When indium oxide (In2O) in Pn-3m, No. 224 is calculated with DFT-PBEsol, the lowest optical phonon at the zone centre (negative if imaginary) is -95.80 cm⁻¹.

We ran AM05 on scandium aluminum nitride (ScAl2N3) in P3m1, No. 156 (-1% biaxial strain parallel to (0001)) and found that its energy relative to the unstrained cell is 2.636 meV/atom and its mean in-plane stress, positive in tension is -3.749 GPa.

We ran DFT-PBE on barium strontium oxide (BaSrO4) in I422, No. 97 and found that its formation energy is -1.66 eV/atom.

When Sn2SeTe in P4/mmm, No. 123 (+1.5% biaxial strain parallel to (100)) is calculated with MACE-MPA-0 (machine-learned potential), the volume is 30.8 Å³/atom.

We ran DFT-PBEsol on yttrium aluminum gallium nitride (Y2Al5GaN8) in P4/mmm, No. 123 (remark: without LO-TO splitting) and found that its highest zone-center phonon is 816 cm-1.

When Ag2Cu3NiSn2 intermetallic in R3m, No. 160 (at 4.5 gigapascals) is calculated with DFT-r2SCAN, the calculated band gap is 0.00 eV.

When Sc5GaN6 in C2/m is calculated with PET-OMAD-S (machine-learned potential), the shear modulus (Hill average) is 139.6 GPa, the Young's modulus (Hill average) is 337.8 GPa, the Poisson's ratio (Hill average) is 0.210, the longitudinal speed of sound in a polycrystal is 8.885 km/s, the transverse speed of sound in a polycrystal is 5.382 km/s and the elastic Debye temperature is 799.4 K.

When fluorite-type CoSi2 in Fm-3m, No. 225 ((001) biaxial strain, ε_∥ = -3%, ε_⊥ = 0) is calculated with DFT (LDA), the density of states within about 0.2 eV of the Fermi level is 0.321 states/eV per atom and the mean Fermi velocity is 7.769 10⁵ m/s.